First-principles data

amorphous InGaZnO4 of low density (5.24 g/cm³), Zn atom (with a share of the trapped electrons; neighbours O at 1.90, 1.93, 1.97 and 2.24 Å; nearest metal Ga at 3.19 Å; 2.46 Å from the defect) at an O vacancy (charge 0; the missing O was bonded to 2 In and 2 Zn; nearest metals In at 1.8 Å, In at 2.2 Å, Zn at 2.5 Å and Zn at 2.6 Å) by r²SCAN (remark: not checked against measurements; a learned potential made the glass; with the core hole its sign may differ) → initial-state zinc 1s core-electron binding energy minus its mean value in the film without defects 0.40 eV, initial-state Zn 1s core-level shift (CLS) from the same atom's binding energy in the pristine structure -0.02 eV